Computed values

transition-state theory on r²SCAN+rVV10 run on single Ru adatom on Cu(100) with Pt in a quarter of its top layer (remark: not checked against measurements; the adatom is metastable, as it's lower once it enters or rearranges the surface; a lower route may have been missed; the added element's arrangement is assumed; the prefactor is assumed, and may be tenfold off) finished: exchange rate per path with a surface atom at 25 °C = 0.0028 s⁻¹, exchange rate per path with a surface atom at 100 °C = 3.1 s⁻¹, exchange rate per path with a surface atom at 250 °C = 9000 s⁻¹, exchange rate per path with a surface atom at 400 °C = 760000 s⁻¹
transition-state theory on PBEsol with r²SCAN+rVV10's prefactor run on single Co adatom on a single pseudomorphic layer of Ag on Mo(110) (remark: not checked against measurements; the clean slab's structure differs between functionals; the added element's arrangement is assumed; the prefactor is assumed, and may be tenfold off) finished: exchange rate per path with a surface atom at 25 °C = 0.0032 s⁻¹, exchange rate per path with a surface atom at 100 °C = 3.1 s⁻¹, exchange rate per path with a surface atom at 250 °C = 8100 s⁻¹, exchange rate per path with a surface atom at 400 °C = 630000 s⁻¹
transition-state theory on RPBE with r²SCAN+rVV10's prefactor run on individual W adatom on a one-atom-thick Au overlayer lattice-matched to its W(110) substrate (remark: not checked against measurements; the adatom is metastable, as it's lower once it enters or rearranges the surface; functionals disagree on its spin; the added element's arrangement is assumed; the prefactor is assumed, and may be tenfold off; only a scale, as the barrier is under 3 kT) finished: exchange rate per path with a surface atom at 250 °C = 1.1e+11 s⁻¹, exchange rate per path with a surface atom at 400 °C = 2.2e+11 s⁻¹
transition-state theory on PBEsol with r²SCAN+rVV10's prefactor run on single Ru adatom on Ta(110) with Si in a quarter of its top layer (remark: not checked against measurements; the added element's arrangement is assumed; the prefactor is assumed, and may be tenfold off) finished: exchange rate per path with a surface atom at 25 °C = 19 s⁻¹, exchange rate per path with a surface atom at 100 °C = 3600 s⁻¹, exchange rate per path with a surface atom at 250 °C = 1.4e+06 s⁻¹, exchange rate per path with a surface atom at 400 °C = 3.9e+07 s⁻¹